We ran transition-state theory on r2SCAN+rVV10 on the reaction O-SiH3* + NH2 → O-SiH2* + NH3 (hydrogen abstraction by a radical; following O-H* + SiH3(NiPr2) → O-SiH3* + HNiPr2; the grafted Si is bonded to one O of the surface) on α-cristobalite SiO2(101) with 4.9 single silanols per nm² (1.63 nm² cell) (remark: not checked against measurements; depends by tenths of an eV on whether the radical is hydrogen-bonded; depends on whether the radical takes a hydrogen bond) and found that its log10 of the rate constant of crossing the barrier in s⁻¹ (from the adsorbed state, 300 °C) is 9.5 and its log10 of the rate constant of crossing the barrier in s⁻¹ (from the adsorbed state, 400 °C) is 9.7.